Q: What does PBEsol give for hexagonal HfSiC2 [P63mc, no. 186]?
A: The hole mass (harmonic mean over directions) is 0.389 m_e.